First-principles data

According to r2SCAN meta-GGA, BaCu8P4 [I4/m] has an elastic shear modulus of 41.0 GPa, a Young's modulus of 108 GPa, a Poisson's ratio σ of 0.32, a theoretical density of 6.48 g/cm³, a bulk modulus (K) of 102 GPa and an A^U of 0.34.
According to r2SCAN meta-GGA, K2Ag4S3 [C2/m] has a C44 of 13.8 GPa, a C55 of 15.4 GPa, a C66 of 10.6 GPa, a C15 of -1.0 GPa, a C25 of 1.7 GPa and a C35 of 0.0 GPa.
According to r2SCAN meta-GGA, MnIr6In5 [Cmmm] has a product of resistivity and electron mean free path along the least favourable axis of 30.8 ×10⁻¹⁶ Ω m² and a current spin polarisation P of 9 %.
At the r2SCAN meta-GGA level, BeSnAsP [#24] shows a tin 5s occupation number per atom of 1.3, an occupied Sn 5s band center relative to the valence band maximum of -8.00 eV, a tin 5p occupation number per atom of 2.2, an arsenic 4s occupation number per atom of 1.4, an occupied As 4s band center relative to the valence band maximum of -11.00 eV and an arsenic 4p occupation number per atom of 3.6.
At the r2SCAN meta-GGA level, Ca₂Ag₂Sn₃ [#63] shows a cell volume per atom of 25.6 Å^3/atom.
According to r2SCAN meta-GGA, BaAu₄Sn [#63] has a tin 5p occupation number per atom of 3.0 and a band center ε_5p − EF of occupied Sn states of -3.69 eV.
At the r2SCAN meta-GGA level, PdPtAu4 [Amm2] shows an electronic density of states at the Fermi level N(EF) of 0.31 per eV per atom.
According to r²SCAN+rVV10, DyAgTe₂ [#113] has a ΔEf of -1.08 eV per atom.